Task: estimate the MACE-MPA-0 (machine-learned potential) result for hexagonal intermetallic Ta3RhFe2Al3 in No. 189 (remark: without LO-TO splitting).
Answer: top zone-centre optical mode 330 cm^-1

Task: estimate the r²SCAN result for tetragonal intermetallic Fe3GaAl2 in No. 123 (remark: doubtful: it relaxed to a cell whose proportions differ from the given one's by over 8%; without LO-TO splitting).
Answer: top zone-centre optical mode 369 cm^-1

Task: estimate the PET-OMat-S (machine-learned potential) result for tetragonal intermetallic NbW4 in No. 87 (remark: without LO-TO splitting).
Answer: top zone-centre optical mode 251 cm^-1

Task: estimate the GGA-PBEsol result for rhombohedral intermetallic YRu in No. 166 (remark: without LO-TO splitting).
Answer: top zone-centre optical mode 188 cm^-1

Q: What does GGA-PBEsol give for rhombohedral beryllium mercury zinc telluride BeHgZn2Te4 in No. 160 (remark: without LO-TO splitting)?
A: The top zone-centre optical mode is 460 cm^-1.

Q: What does r²SCAN give for tetragonal intermetallic Fe7Co3PdNi3 in No. 99 (remark: doubtful: it relaxed to a cell whose proportions differ from the given one's by over 8%; without LO-TO splitting)?
A: The top zone-centre optical mode is 291 cm^-1.

Task: estimate the r²SCAN result for tetragonal intermetallic V5MnFe4 in No. 123 (remark: doubtful; without LO-TO splitting).
Answer: top zone-centre optical mode 293 cm^-1

Task: estimate the GGA-PBEsol result for CaHg3STe3 in Amm2 (remark: without LO-TO splitting).
Answer: top zone-centre optical mode 222 cm^-1

Task: estimate the PET-MAD-S 1.6 (machine-learned potential) result for tetragonal Cs3H2F in No. 139 (remark: without LO-TO splitting).
Answer: top zone-centre optical mode 600 cm^-1

Q: What does DFT-LDA give for cubic tin titanium hydride SnTiH6 in No. 225 (remark: without LO-TO splitting)?
A: The top zone-centre optical mode is 1674 cm^-1.

Q: What does PET-OMat-S (machine-learned potential) give for La6GdSe8 in Fm-3m (remark: without LO-TO splitting)?
A: The top zone-centre optical mode is 176 cm^-1.

Q: What does PET-OMat-S (machine-learned potential) give for orthorhombic MgCd3Se3Te in No. 38 (remark: without LO-TO splitting)?
A: The top zone-centre optical mode is 243 cm^-1.